Calculated properties

Compound & Space group & Method & Shear modulus [GPa] & Young's modulus [GPa] & Poisson ratio & Density [g/cm³] & Hydrostatic bulk modulus [GPa] & Universal anisotropy index \\
\hline
orthorhombic Sc6AuZn5 & Cmmm & r2SCAN meta-GGA & 49.5 & 125 & 0.26 & 5.90 & 87.3 & 1.2 \\